First-principles data

Within r2SCAN meta-GGA, TiAlMo12 (P2/m) (at 6 GPa) is found to have a density of states N(E) averaged over approximately EF ± 0.4 eV of 0.584 states/eV per atom.
Cs2ScI5 (P4/mmm, #123) (uniaxial [001] strain of -0.75%) was studied in HSE06 hybrid DFT, where its strain averaged over the two transverse directions equals 0.177 %.